Compound, System, Method, Remark, C_Q(¹⁷O) [MHz]
a-InGaZnO4 at a low density of 4.75 g/cm³, "O atom (bonded to 1 Ga and 2 Zn; 3.50 Å from the defect) at an O vacancy holding one H (charge -1; as H on metal; the missing O was bonded to 1 Ga and 2 Zn; nearest metals Ga at 1.8 Å, Zn at 2.3 Å, Zn at 2.7 Å, In at 3.1 Å and Ga at 3.8 Å)", HSE06 on r²SCAN geometries, "such values missed their lab check; a learned potential made the glass; metals trap two of the electrons, and in HSE06 such forms are almost never as stable as charge +1", 4.89